DFT results

cubic indium sesquioxide, Mg–Mg complex (Mg<sub>In</sub>–Mg<sub>In</sub>), charge -1, spin 1/2, on the In site with 6 O at a mean 2.18 Å and the In site with 6 O at a mean 2.19 Å, about C1 symmetry, nucleus: Mg with 6 O at 2.10 to 2.18 Å, part of the defect, 2.1 Å from the atom with the most spin by hybrid DFT (HSE06) (remark: this charge is never the stable one; the sign means little, as η is near 1) => ²⁵Mg quadrupolar coupling constant C<sub>Q</sub> 4.33 MHz, quadrupole asymmetry parameter 0.92
MgO in Fm-3m, Al on Mg's site next to N on O's site, charge +1, spin 1/2, about C2v symmetry, nucleus: Mg with 5 O at 2.05 to 2.13 Å and 1 N at 2.16 Å, 2.16 Å from the atom with the most spin, mean of 4 alike by hybrid DFT (HSE06) => ²⁵Mg quadrupolar coupling constant C<sub>Q</sub> 1.45 MHz, quadrupole asymmetry parameter 0.74, ∫(ρ↑ − ρ↓) dV over the atom's Voronoi cell 0.016 electrons, site-projected net spin of p character (PAW sphere) 0.003 electrons, d-projected spin magnetization within the atom's PAW sphere 0.002 electrons
cubic carbon in Fd-3m, no. 227, H–Mg complex (H<sub>i</sub>–Mg<sub>C</sub>), charge 0, spin 1/2, about Cs symmetry, nucleus: Mg with 1 H at 1.56 Å and 10 C at 1.80 to 2.49 Å, part of the defect, 1.8 Å from the atom with the most spin by hybrid DFT (HSE06) (remark: the sign means little, as η is near 1) => ²⁵Mg quadrupolar coupling constant C<sub>Q</sub> -29.9 MHz, quadrupole asymmetry parameter 0.95
wurtzite gallium(III) nitride in P6<sub>3</sub>mc, no. 186, Mg–Be complex (Mg<sub>Ga</sub>–Be<sub>Ga</sub>), charge -1, spin 1/2, about C1 symmetry, nucleus: Mg with 4 N at 2.01 to 2.21 Å, part of the defect, 2.21 Å from the atom with the most spin by PBEsol on HSE06 geometries => ²⁵Mg quadrupolar coupling constant C<sub>Q</sub> 10.6 MHz, ∫(ρ↑ − ρ↓) dV over the atom's Voronoi cell 0.020 electrons
w-aluminium nitride, H–Mg complex (H<sub>i</sub>–Mg<sub>Al</sub>), charge -1, spin 1/2, about Cs symmetry, nucleus: Mg with 4 N at 2.02 to 2.05 Å, part of the defect, 2.32 Å from the atom with the most spin by DD-PBE0 on HSE06 geometries (remark: this charge is never the stable one) => ²⁵Mg quadrupolar coupling constant C<sub>Q</sub> 2.30 MHz, ∫(ρ↑ − ρ↓) dV over the atom's Voronoi cell -0.002 electrons
monoclinic HfO2 in P21/c, Mg on Hf's site next to interstitial Cu, charge +2, spin 1/2, about C1 symmetry, nucleus: Mg with 7 O at 2.02 to 2.44 Å and 1 Cu at 2.49 Å, part of the defect, 2.15 Å from the atom with the most spin by PBEsol on HSE06 geometries => ²⁵Mg quadrupolar coupling constant C<sub>Q</sub> 4.94 MHz, ∫(ρ↑ − ρ↓) dV over the atom's Voronoi cell -0.001 electrons
BN in F-43m, Mg on B's site next to Mg on B's site, charge 0, spin 1, about C2v symmetry, nucleus: Mg with 4 N at 1.81 to 1.86 Å, part of the defect, 1.86 Å from the atom with the most spin, mean of 2 alike by PBEsol on HSE06 geometries (remark: probably depends on the cell's size; a mean over unlike nuclei or directions) => ²⁵Mg quadrupolar coupling constant C<sub>Q</sub> 11.9 MHz, ∫(ρ↑ − ρ↓) dV over the atom's Voronoi cell 0.026 electrons
α-aluminium oxide, Zn–Mg complex (Zn<sub>Al</sub>–Mg<sub>Al</sub>), charge -1, spin 1/2, about C1 symmetry, nucleus: Mg with 6 O at 1.93 to 2.09 Å, part of the defect, 1.98 Å from the atom with the most spin by r2SCAN on HSE06 geometries (remark: HSE06, which gave the structure, may spread the hole too far; the sign means little, as η is near 1) => ²⁵Mg quadrupolar coupling constant C<sub>Q</sub> 3.90 MHz
hafnium zirconate in Pc, no. 7, H–Mg complex (H<sub>i</sub>–Mg<sub>Hf</sub>), polar orthorhombic phase, Hf and Zr in alternate (001) planes, charge 0, spin 1/2, about C1 symmetry, nucleus: Mg with 7 O at 2.06 to 2.36 Å and 1 H at 2.14 Å, part of the defect, 2.1 Å from the atom with the most spin by r2SCAN on HSE06 geometries (remark: this charge is never the stable one) => ²⁵Mg quadrupolar coupling constant C<sub>Q</sub> 7.29 MHz, ∫(ρ↑ − ρ↓) dV over the atom's Voronoi cell -0.005 electrons
4H-carborundum in P6<sub>3</sub>mc, no. 186, O–Mg complex (O<sub>C</sub>–Mg<sub>Si</sub>), 4H polytype, charge +1, spin 1/2, on the hexagonal site of C and the quasi-cubic site of Si, about C1 symmetry, nucleus: Mg with 3 C at 2.05 to 2.16 Å and 1 O at 2.09 Å, part of the defect, 2.16 Å from the atom with the most spin by hybrid DFT (HSE06) => ²⁵Mg quadrupolar coupling constant C<sub>Q</sub> -17.4 MHz, quadrupole asymmetry parameter 0.38, ∫(ρ↑ − ρ↓) dV over the atom's Voronoi cell 0.054 electrons, s contribution to the site's PAW-sphere spin magnetisation -0.003 electrons, site-projected net spin of p character (PAW sphere) 0.018 electrons, d-projected spin magnetization within the atom's PAW sphere 0.006 electrons